With DFT-r2SCAN, we obtain for a substitutional Se dopant paired with a substitutional Sn dopant (Se<sub>Si</sub>–Sn<sub>Si</sub>) in diamond cubic Si (in its lowest form at each charge) a trace of the relaxation volume tensor for q = +2, E<sub>F</sub> at the VBM of 17.3 Å³, a relaxation volume (charge state +2, electron reservoir at the CBM) of 11.6 Å³, a sensitivity of the defect formation energy to biaxial tensile strain in the (001) plane, charge state +2, electron chemical potential at the VBM of -132 meV/%, a lowest slope of formation energy vs. tensile strain among defect orientations, uniaxial stress along [110], charge +2, Fermi level at the valence band maximum of -66 meV/% and a max ∂E<sub>form</sub>/∂ε for [110] uniaxial stress, tension positive, maximum taken over orientations, charge state q = +2, ε<sub>F</sub> = VBM of -58 meV/%.
With DD-r2SCAN, we obtain for substitutional B on the Si site paired with substitutional N on the O site (B<sub>Si</sub>–N<sub>O</sub>) in zircon-type HfSiO<sub>4</sub> (in its lowest form at each charge) (remark: the pair may not be bound; not checked against measurements) a trace of the relaxation volume tensor for q = -2, E<sub>F</sub> at the VBM of -1.9 Å³, a relaxation volume (charge state -2, electron reservoir at the CBM) of -9.7 Å³, a sensitivity of the defect formation energy to biaxial tensile strain in the (001) plane, charge state -2, electron chemical potential at the VBM of 36 meV/%, a lowest slope of formation energy vs. tensile strain among defect orientations, uniaxial stress along [100], charge -2, Fermi level at the valence band maximum of 15 meV/% and a max ∂E<sub>form</sub>/∂ε for [100] uniaxial stress, tension positive, maximum taken over orientations, charge state q = -2, ε<sub>F</sub> = VBM of 19 meV/%.
With DFT-HSE06, we obtain for substitutional Ba on the Hf site paired with substitutional Ta on the Hf site (Ba<sub>Hf</sub>–Ta<sub>Hf</sub>) in monoclinic HfO<sub>2</sub> (in its lowest form at each charge) (remark: the spin is unsure; the pair may not be bound; not checked against measurements) a trace of the relaxation volume tensor for q = -3, E<sub>F</sub> at the VBM of 21.5 Å³ and a relaxation volume (charge state -3, electron reservoir at the CBM) of 21.3 Å³.
Calculations on Mg on B's site next to Mg on B's site in BN [F-43m] (in its lowest form at each charge) with DFT-r2SCAN (remark: not checked against measurements) yield a trace of the relaxation volume tensor for q = -1, E<sub>F</sub> at the VBM of 20.4 Å³, a relaxation volume (charge state -1, electron reservoir at the CBM) of 19.8 Å³, a minimum dE_f/dε over defect orientations for biaxial tensile strain in the (001) plane, q = -1, E<sub>F</sub> at the VBM of -827 meV/%, a maximum dE_f/dε over defect orientations for biaxial tensile strain in the (001) plane, q = -1, E<sub>F</sub> at the VBM of -693 meV/%, a lowest slope of formation energy vs. tensile strain among defect orientations, uniaxial stress along [110], charge -1, Fermi level at the valence band maximum of -450 meV/% and a max ∂E<sub>form</sub>/∂ε for [110] uniaxial stress, tension positive, maximum taken over orientations, charge state q = -1, ε<sub>F</sub> = VBM of -247 meV/%.
With DFT-HSE06, we obtain for interstitial Al in cubic Sc2O3 [Ia-3] (in the lowest form on its migration path) (remark: a rival form or path lies close; not checked against measurements) a trace of the relaxation volume tensor for q = +3, E<sub>F</sub> at the VBM of 16.3 Å³ and a relaxation volume (charge state +3, electron reservoir at the CBM) of 20.2 Å³.
Calculations on S on O's site next to interstitial O in α-quartz SiO2 [P3221] (in its lowest form at each charge) with DFT-r2SCAN (remark: not checked against measurements) yield a trace of the relaxation volume tensor for q = +1, E<sub>F</sub> at the VBM of 33.6 Å³ and a relaxation volume (charge state +1, electron reservoir at the CBM) of 48.5 Å³.
Calculations on substitutional As on the N site paired with substitutional Fe on the Ga site (As<sub>N</sub>–Fe<sub>Ga</sub>) in alpha-GaN (in its lowest form at each charge) with DFT-r2SCAN (remark: not checked against measurements) yield a relaxation volume of the defect with charge 0 of 17.2 Å³, a strain derivative of the formation energy in charge state 0 under tensile biaxial strain in the (001) plane of -345 meV/% and a slope of defect formation energy vs. axial tensile strain, uniaxial stress in the [100] direction, q = 0 of -116 meV/%.
Calculations on substitutional N on the O site paired with a vacant O site (N<sub>O</sub>–Va<sub>O</sub>) in zircon-type ZrSiO<sub>4</sub> (in its lowest form at each charge) with DD-r2SCAN (remark: the spin is unsure; the pair may not be bound; not checked against measurements) yield a trace of the relaxation volume tensor for q = -3, E<sub>F</sub> at the VBM of 6.3 Å³, a relaxation volume (charge state -3, electron reservoir at the CBM) of -6.6 Å³, a sensitivity of the defect formation energy to biaxial tensile strain in the (001) plane, charge state -3, electron chemical potential at the VBM of -19 meV/%, a lowest slope of formation energy vs. tensile strain among defect orientations, uniaxial stress along [100], charge -3, Fermi level at the valence band maximum of -24 meV/% and a max ∂E<sub>form</sub>/∂ε for [100] uniaxial stress, tension positive, maximum taken over orientations, charge state q = -3, ε<sub>F</sub> = VBM of 6 meV/%.
With DFT-HSE06, we obtain for substitutional Mg on the Si site paired with substitutional Mg on the Si site (Mg<sub>Si</sub>–Mg<sub>Si</sub>) in 4H-SiC [P6<sub>3</sub>mc, hexagonal] (in its lowest form at each charge) (remark: the spin is unsure; not checked against measurements) a relaxation volume of the defect with charge 0 of 15.0 Å³, a strain derivative of the formation energy in charge state 0 under tensile biaxial strain in the (001) plane of -431 meV/%, a lowest slope of formation energy vs. tensile strain among defect orientations, uniaxial stress along [100], charge 0 of -200 meV/% and a strain derivative of the defect formation energy for uniaxial stress along [100] (tensile strain positive), charge state 0, maximum over defect orientations of -156 meV/%.
With DFT-HSE06, we obtain for substitutional N on the O site paired with substitutional Y on the Ge site (N<sub>O</sub>–Y<sub>Ge</sub>) in alpha-quartz GeO<sub>2</sub> (in its lowest form at each charge) (remark: the pair may not be bound; energies and stresses disagree on it; not checked against measurements) a trace of the relaxation volume tensor for q = -2, E<sub>F</sub> at the VBM of 11.3 Å³ and a relaxation volume (charge state -2, electron reservoir at the CBM) of -6.7 Å³.
Calculations on F trapped at a vacancy of C in WC [P-6m2, hexagonal] (F next to 6 W and 8 C) with DFT-r2SCAN (remark: rough, from a coarse k-mesh) yield a relaxation volume of 2.6 Å³.
With DFT-r2SCAN, we obtain for substitutional C on the O site paired with substitutional Si on the Al site (C<sub>O</sub>–Si<sub>Al</sub>) in alpha-Al<sub>2</sub>O<sub>3</sub> [R-3c, rhombohedral] (in its lowest form at each charge) (remark: not checked against measurements) a trace of the relaxation volume tensor for q = +1, E<sub>F</sub> at the VBM of 2.6 Å³ and a relaxation volume (charge state +1, electron reservoir at the CBM) of 10.6 Å³.
With DFT-r2SCAN, we obtain for substitutional O on the N site paired with substitutional S on the N site (O<sub>N</sub>–S<sub>N</sub>) in wurtzite AlN [P6<sub>3</sub>mc, hexagonal] (in its lowest form at each charge) (remark: the pair may not be bound; not checked against measurements) a trace of the relaxation volume tensor for q = +2, E<sub>F</sub> at the VBM of 12.0 Å³, a relaxation volume (charge state +2, electron reservoir at the CBM) of 25.5 Å³, a sensitivity of the defect formation energy to biaxial tensile strain in the (001) plane, charge state +2, electron chemical potential at the VBM of -70 meV/% and a slope of defect formation energy vs. tensile strain, uniaxial stress along [100], charge +2, Fermi level at the valence band edge of -25 meV/%.
Calculations on Mg on Zr's site next to Ti on Zr's site in monoclinic ZrO2 [P21/c] (in its lowest form at each charge) with DFT-r2SCAN (remark: not checked against measurements) yield a trace of the relaxation volume tensor for q = -2, E<sub>F</sub> at the VBM of -2.7 Å³, a relaxation volume (charge state -2, electron reservoir at the CBM) of -2.9 Å³, a sensitivity of the defect formation energy to biaxial tensile strain in the (001) plane, charge state -2, electron chemical potential at the VBM of 62 meV/% and a slope of defect formation energy vs. tensile strain, uniaxial stress along [100], charge -2, Fermi level at the valence band edge of -56 meV/%.
With DFT-HSE06, we obtain for substitutional Au on the Ga site (Au<sub>Ga</sub>) in CuAu-type InGaAs<sub>2</sub> (an ordered alloy, in its lowest form at each charge) (remark: the spin is unsure; not checked against measurements) a relaxation volume of the defect with charge 0 of 2.3 Å³, a strain derivative of the formation energy in charge state 0 under tensile biaxial strain in the (001) plane of -129 meV/% and a strain coefficient of the formation energy under uniaxial tensile stress along [100] of the tetragonal cell, charge 0 of -63 meV/%.
With DD-r2SCAN, we obtain for substitutional C on the O site paired with substitutional Y on the Hf site (C<sub>O</sub>–Y<sub>Hf</sub>) in HfZrO<sub>4</sub> [Pc, monoclinic] (an ordered alloy, in its lowest form at each charge) (remark: not checked against measurements) a trace of the relaxation volume tensor for q = -1, E<sub>F</sub> at the VBM of 10.9 Å³, a relaxation volume (charge state -1, electron reservoir at the CBM) of 8.7 Å³, a sensitivity of the defect formation energy to biaxial tensile strain in the (001) plane, charge state -1, electron chemical potential at the VBM of -97 meV/% and a slope of defect formation energy vs. tensile strain, uniaxial stress along [100], charge -1, Fermi level at the valence band edge of -57 meV/%.
Calculations on substitutional Ge on the Cd site (Ge<sub>Cd</sub>) in sphalerite-type CdTe (in its lowest form at each charge) with DFT-HSE06 (remark: not checked against measurements) yield a trace of the relaxation volume tensor for q = +2, E<sub>F</sub> at the VBM of 5.5 Å³, a relaxation volume (charge state +2, electron reservoir at the CBM) of 33.0 Å³, a sensitivity of the defect formation energy to biaxial tensile strain in the (001) plane, charge state +2, electron chemical potential at the VBM of -9 meV/% and a slope of defect formation energy vs. tensile strain, uniaxial stress along [110], charge +2, Fermi level at the valence band edge of -5 meV/%.
Calculations on a substitutional O dopant paired with a substitutional Sn dopant (O<sub>C</sub>–Sn<sub>C</sub>) in diamond (C) (in its lowest form at each charge) with DD-r2SCAN yield a trace of the relaxation volume tensor for q = +1, E<sub>F</sub> at the VBM of 18.2 Å³, a relaxation volume (charge state +1, electron reservoir at the CBM) of 19.1 Å³, a minimum dE_f/dε over defect orientations for biaxial tensile strain in the (001) plane, q = +1, E<sub>F</sub> at the VBM of -1039 meV/%, a maximum dE_f/dε over defect orientations for biaxial tensile strain in the (001) plane, q = +1, E<sub>F</sub> at the VBM of -777 meV/%, a lowest slope of formation energy vs. tensile strain among defect orientations, uniaxial stress along [110], charge +1, Fermi level at the valence band maximum of -613 meV/% and a max ∂E<sub>form</sub>/∂ε for [110] uniaxial stress, tension positive, maximum taken over orientations, charge state q = +1, ε<sub>F</sub> = VBM of -327 meV/%.
With DFT-HSE06, we obtain for substitutional Zr on the La site paired with an O self-interstitial (Zr<sub>La</sub>–O<sub>i</sub>) in hexagonal La<sub>2</sub>O<sub>3</sub> (in its lowest form at each charge) (remark: not checked against measurements) a trace of the relaxation volume tensor for q = +2, E<sub>F</sub> at the VBM of 6.9 Å³ and a relaxation volume (charge state +2, electron reservoir at the CBM) of 8.6 Å³.
Calculations on Sn on Ge's site next to a vacancy of Si in zinc-blende SiGe [F-43m] (an ordered alloy, in its lowest form at each charge) with DFT-HSE06 (remark: the spin is unsure; not checked against measurements) yield a relaxation volume of the defect with charge 0 of -10.0 Å³, a strain derivative of the formation energy in charge state 0 under tensile biaxial strain in the (001) plane of 69 meV/%, a lowest slope of formation energy vs. tensile strain among defect orientations, uniaxial stress along [110], charge 0 of -22 meV/% and a strain derivative of the defect formation energy for uniaxial stress along [110] (tensile strain positive), charge state 0, maximum over defect orientations of 88 meV/%.
Calculations on the K interstitial (K<sub>i</sub>) in cubic InP [F-43m, cubic] (in the lowest form on its migration path) with DFT-r2SCAN (remark: this method missed its lab check) yield a trace of the relaxation volume tensor for q = +1, E<sub>F</sub> at the VBM of 26.8 Å³ and a relaxation volume (charge state +1, electron reservoir at the CBM) of 40.5 Å³.
Calculations on the Ru interstitial (Ru<sub>i</sub>) in cubic Y<sub>2</sub>O<sub>3</sub> [Ia-3, cubic] (in the lowest form on its migration path) with DFT-r2SCAN (remark: not checked against measurements) yield a trace of the relaxation volume tensor for q = +1, E<sub>F</sub> at the VBM of 8.0 Å³ and a relaxation volume (charge state +1, electron reservoir at the CBM) of 12.4 Å³.
Calculations on substitutional S on the P site paired with substitutional Zn on the Ga site (S<sub>P</sub>–Zn<sub>Ga</sub>) in zinc-blende GaP (in its lowest form at each charge) with DFT-r2SCAN (remark: not checked against measurements) yield a relaxation volume of the defect with charge 0 of -0.2 Å³, a strain derivative of the formation energy in charge state 0 under tensile biaxial strain in the (001) plane of 1 meV/%, a lowest slope of formation energy vs. tensile strain among defect orientations, uniaxial stress along [110], charge 0 of 0 meV/% and a strain derivative of the defect formation energy for uniaxial stress along [110] (tensile strain positive), charge state 0, maximum over defect orientations of 1 meV/%.
Calculations on Cl at a vacancy of Al near Al on Zr's site in ZrAl [Cmcm, orthorhombic] with DFT-r2SCAN (remark: may depend on the cell's size) yield a point-defect relaxation volume from a 192-site supercell calculation of -5.2 Å³ and a shortest defect–Zr distance of 2.47 Å.
Calculations on Cl<sub>i</sub> diffusion in IrO<sub>2</sub> [P4<sub>2</sub>/mnm, tetragonal] (at rest Cl takes a site of O and pushes that atom out, at the highest saddle for diffusion along [001], Cl next to 6 O and 6 Ir) with DFT-r2SCAN (remark: rough, from a coarse k-mesh) yield a relaxation volume of 8.1 Å³.
With DFT-r2SCAN, we obtain for He<sub>i</sub> diffusion in Ni<sub>3</sub>Al [Pm-3m, cubic] (at the highest saddle for diffusion in three dimensions, He next to 1 Ni and 1 Al) (remark: run without spin, though r2SCAN would give the crystal moments; rough, from a coarse k-mesh) a relaxation volume of 8.9 Å³.
With RPBE, we obtain for a substitutional vanadium dopant paired with a Ta vacancy in Ta [Im-3m, cubic] (in the lowest form on its migration path) (remark: a rival form or path lies close; the same calculation in PBEsol missed its lab check) a relaxation volume of -12.9 Å³.
With DFT-PBEsol, we obtain for the Ca interstitial (Ca<sub>i</sub>) in Si<sub>2</sub>N<sub>2</sub>O [Cmc2<sub>1</sub>, orthorhombic] (in the lowest form on its migration path) (remark: not checked against measurements) a trace of the relaxation volume tensor for q = +2, E<sub>F</sub> at the VBM of -0.8 Å³ and a relaxation volume (charge state +2, electron reservoir at the CBM) of 20.0 Å³.
With DFT-r2SCAN, we obtain for Cl trapped at a vacancy of Ti in TiAlN<sub>2</sub> [I4<sub>1</sub>/amd, tetragonal] (Cl next to 6 N and 3 Ti and 1 Al, one Al atom moved from its own site to a site of Ti) (remark: rough, from a coarse k-mesh) a relaxation volume of 9.7 Å³.
Calculations on substitutional N on the O site paired with substitutional Zr on the Ga site (N<sub>O</sub>–Zr<sub>Ga</sub>) in β-Ga<sub>2</sub>O<sub>3</sub> [C2/m, monoclinic] (in its lowest form at each charge) with DFT-HSE06 (remark: the pair may not be bound; not checked against measurements) yield a trace of the relaxation volume tensor for q = +1, E<sub>F</sub> at the VBM of 10.4 Å³ and a relaxation volume (charge state +1, electron reservoir at the CBM) of 17.9 Å³.
Calculations on S trapped at a vacancy of Si in TaSi<sub>2</sub> [P6<sub>2</sub>22, hexagonal] (S next to 5 Ta and 7 Si) with DFT-r2SCAN (remark: rough, from a coarse k-mesh) yield a relaxation volume of 0.0 Å³.
Calculations on substitutional Zr on the In site paired with a vacant In site (Zr<sub>In</sub>–Va<sub>In</sub>) in c-In<sub>2</sub>O<sub>3</sub> (in its lowest form at each charge) with DFT-HSE06 (remark: not checked against measurements) yield a trace of the relaxation volume tensor for q = -2, E<sub>F</sub> at the VBM of 5.7 Å³, a relaxation volume (charge state -2, electron reservoir at the CBM) of -6.2 Å³, a minimum dE_f/dε over defect orientations for biaxial tensile strain in the (001) plane, q = -2, E<sub>F</sub> at the VBM of -82 meV/%, a maximum dE_f/dε over defect orientations for biaxial tensile strain in the (001) plane, q = -2, E<sub>F</sub> at the VBM of -52 meV/%, a lowest slope of formation energy vs. tensile strain among defect orientations, uniaxial stress along [110], charge -2, Fermi level at the valence band maximum of -50 meV/% and a max ∂E<sub>form</sub>/∂ε for [110] uniaxial stress, tension positive, maximum taken over orientations, charge state q = -2, ε<sub>F</sub> = VBM of 7 meV/%.